First-principles data

| formula | symmetry | system | theory | density of states within about 0.4 eV of the Fermi level [states/eV per atom] |
|---|---|---|---|---|
| tetragonal YRu₂Ga₂C | P4/mmm, #123 | substitutional silver impurity at the ruthenium site, 1 in 8 | DFT-LDA | 0.486 |